Zr solute in Pd₂Si (#189) (chemical-potential range limited by precipitation of the pure elements or by vacancies forming spontaneously, without other compounds as competing phases) was studied in RPBE on r2SCAN geometries (remark: the same calculation in r2SCAN missed its lab check; this route is in doubt), where its activation energy for Pd-vacancy-mediated diffusion at equilibrium under Pd-rich conditions, referenced to the most stable site equals 3.87 eV and its activation energy for Pd-vacancy-mediated diffusion at equilibrium under Si-rich conditions, referenced to the most stable site equals 1.64 eV.